Simulation summary

compound, symmetry, case, theory, remark, barrier to splitting adsorbed H2S in the try's functional [eV], transition-state energy for splitting H2S in the try's functional [eV], energy of H2S's fragments side by side in the try's functional [eV]
AgCdGaTe₃, C222₁, (310) surface, r2SCAN+rVV10, "on (310), S next to Ga, H to Te", 0.31, -0.49, -0.57